Simulation summary

According to HSE06 on r²SCAN geometries, an O vacancy holding one H (charge 0; as H on metal; the missing O was bonded to 2 In and 1 Zn; nearest metals Zn at 1.8 Å, In at 2.2 Å, In at 2.3 Å, Zn at 2.9 Å and Ga at 3.5 Å) in amorphous oxide with a metal composition of In:Ga:Zn = 2:1:2 (remark: not checked against measurements; a learned potential made the glass; it may ionize in a larger cell; this form is never the stable one in HSE06) has a standard deviation of the whole ESR pattern from In, Ga and H hyperfine splittings of 271.6 mT, a standard deviation of the whole ESR pattern from In, Ga and H hyperfine splittings (without the nucleus that adds most) of 81.6 mT and a participation ratio of the spin (as a share of a cell of about 160 atoms) of 0.045. According to HSE06 on r²SCAN geometries, an O vacancy holding one H (charge 0; as H on metal; the missing O was bonded to 1 Ga and 2 Zn; nearest metals Ga at 1.7 Å, Zn at 2.0 Å, Zn at 2.1 Å, Ga at 2.9 Å and Zn at 3.3 Å) in non-crystalline Ga-Zn oxide of metal composition Ga:Zn = 1:1 (remark: not checked against measurements; a learned potential made the glass; it may ionize in a larger cell; this form is never the stable one in HSE06) has a standard deviation of the whole ESR pattern from In, Ga and H hyperfine splittings of 6.5 mT, a standard deviation of the whole ESR pattern from In, Ga and H hyperfine splittings (without the nucleus that adds most) of 5.1 mT and a participation ratio of the spin (as a share of a cell of about 160 atoms) of 0.037. According to LAK on r²SCAN geometries, an O vacancy with one H 2.8 Å away (charge 0; as H on metal; the missing O was bonded to 1 In, 1 Ga and 2 Zn; the metals nearest to the vacant site are Ga at 2.0 Å, In at 2.0 Å, Zn at 2.2 Å, Zn at 2.5 Å and In at 3.6 Å) in amorphous oxide with a metal composition of In:Ga:Zn = 3:2:1 (remark: not checked against measurements; a learned potential made the glass; it may ionize in a larger cell; this form is never the stable one in HSE06) has a standard deviation of the whole ESR pattern from In, Ga and H hyperfine splittings of 208.7 mT, a standard deviation of the whole ESR pattern from In, Ga and H hyperfine splittings (without the nucleus that adds most) of 32.4 mT and a participation ratio of the spin (as a share of a cell of about 170 atoms) of 0.060. At the r2SCAN level, an O vacancy with one H 3.1 Å away (charge 0; as H on metal; the missing O was bonded to 1 In, 1 Ga and 2 Zn; the metals nearest to the vacant site are Zn at 1.9 Å, In at 2.2 Å, In at 2.4 Å, Ga at 2.7 Å and Ga at 3.4 Å) in amorphous In-Ga-Zn oxide (In:Ga:Zn = 4:2:3) (remark: not checked against measurements; a learned potential made the glass; it may ionize in a larger cell; this form is never the stable one in HSE06) shows a standard deviation of the whole ESR pattern from In, Ga and H hyperfine splittings of 324.7 mT, a standard deviation of the whole ESR pattern from In, Ga and H hyperfine splittings (without the nucleus that adds most) of 33.2 mT and a participation ratio of the spin (as a share of a cell of about 170 atoms) of 0.061. At the r2SCAN level, an O vacancy with one H 2.1 Å away (charge 0; as H on metal; the missing O was bonded to 4 Zn; the metals nearest to the vacant site are Zn at 1.9 Å, Zn at 2.0 Å, Zn at 2.1 Å, Zn at 2.4 Å and Zn at 2.7 Å) in non-crystalline In-Zn oxide of metal composition In:Zn = 1:5 (remark: not checked against measurements; a learned potential made the glass; it may ionize in a larger cell; this form is never the stable one in HSE06) shows a standard deviation of the whole ESR pattern from In, Ga and H hyperfine splittings of 17.9 mT, a standard deviation of the whole ESR pattern from In, Ga and H hyperfine splittings (without the nucleus that adds most) of 9.4 mT and a participation ratio of the spin (as a share of a cell of about 150 atoms) of 0.094. At the HSE06 on r²SCAN geometries level, an O vacancy holding one H (charge 0; as H on metal; the missing O was bonded to 3 Ga and 1 Zn; nearest metals Ga at 1.6 Å, Ga at 1.9 Å, Ga at 2.0 Å, Zn at 2.6 Å and Ga at 3.5 Å) in non-crystalline Ga-Zn oxide of metal composition Ga:Zn = 5:1 (remark: not checked against measurements; a learned potential made the glass; this form is never the stable one in HSE06) shows a standard deviation of the whole ESR pattern from In, Ga and H hyperfine splittings of 85.9 mT, a standard deviation of the whole ESR pattern from In, Ga and H hyperfine splittings (without the nucleus that adds most) of 25.0 mT and a participation ratio of the spin (as a share of a cell of about 170 atoms) of 0.036. At the HSE06 on r²SCAN geometries level, an O vacancy holding one H (charge 0; as H on metal; the missing O was bonded to 1 In, 1 Ga and 2 Zn; nearest metals Ga at 2.0 Å, Zn at 2.2 Å, In at 2.3 Å, Zn at 2.4 Å and In at 3.5 Å) in amorphous InGaZnO4 (remark: not checked against measurements; a learned potential made the glass; it may ionize in a larger cell; this form is never the stable one in HSE06) shows a standard deviation of the whole ESR pattern from In, Ga and H hyperfine splittings of 138.8 mT, a standard deviation of the whole ESR pattern from In, Ga and H hyperfine splittings (without the nucleus that adds most) of 21.5 mT and a participation ratio of the spin (as a share of a cell of about 170 atoms) of 0.023.